DFT results

Formula & Space group & Method & Theoretical E$_{gap}$ [eV] \\
\hline
cubic AlCdCoRh & F$\bar{4}$3m, #216 & DFT (r2SCAN) & 0.00 \\